First-principles data

[r2SCAN meta-GGA] BaRh₂Si₉ (space group P1̄), neutral H interstitial defect (Hᵢ), 48-atom host supercell: largest host-atom relaxation distance = 0.225 angstrom